First-principles data

At the HSE12 level, rhombohedral CuInSn (space group R-3m) shows a density of states N(E) averaged over approximately EF ± 0.2 eV of 0.286 states/eV per atom.
At the LDA (VWN) level, tetragonal LaNiRuGe2 (space group I-4m2) shows a density of states N(E) averaged over approximately EF ± 0.2 eV of 0.614 states/eV per atom.
At the optB86b-vdW level, hexagonal Re3SnGe2 (space group P6/mmm) (remark: doubtful) shows a density of states N(E) averaged over approximately EF ± 0.2 eV of 0.887 states/eV per atom.
According to TPSS, tetragonal NbTiZnIn (space group P4mm) has a density of states N(E) averaged over approximately EF ± 0.2 eV of 0.650 states/eV per atom and an average band velocity magnitude at EF of 3.296 10⁵ m/s.